We ran LDA on Hf6C5N in #12 and found that its average distance from the Hf site to its 6 nearest neighbors is 2.279 Å.

We ran PBEsol on Ga4HfO8 in #12 and found that its average distance from the Hf site to its 6 nearest neighbors is 2.063 Å.

We ran PBE+D3(BJ) on HfPtS4 in C2/m and found that its average distance from the Hf site to its 6 nearest neighbors is 2.531 Å.

When Hf4S5TeSe2 in Cm is calculated with PBEsol, the average distance from the Hf site to its 6 nearest neighbors is 2.609 Å.

We ran PBE on WHfO4 in #13 and found that its average distance from the Hf site to its 6 nearest neighbors is 2.087 Å.

When CdHfSi2O7 in #5 is calculated with PBE, the average distance from the Hf site to its 6 nearest neighbors is 2.089 Å.

When W3HfO8 in #10 is calculated with PBE, the average distance from the Hf site to its 6 nearest neighbors is 2.070 Å.

We ran PBEsol on TaHfPt2Te8 in P2/m and found that its average distance from the Hf site to its 6 nearest neighbors is 2.853 Å.

When CaLa2HfO6 in #14 is calculated with PBEsol, the average distance from the Hf site to its 6 nearest neighbors is 2.079 Å.